When Nb randomly substituted for Al in AlNi (space group Pm3̄m) (11.8 per 100 lattice sites, or 24% of the Al sites, begun with parallel moments) is calculated with LDA on PBEsol geometries, the electronic density of states at the Fermi energy, N(EF) is 0.60 states/(eV atom). When a free-standing [100] nanowire (d = 0.74 nm) of TaN (space group Fm3̄m) (18 atoms per repeat, as Ta9N9) is calculated with RPBE on rescaled r2SCAN geometries, the electronic density of states at the Fermi energy, N(EF) is 0.235 states/(eV atom).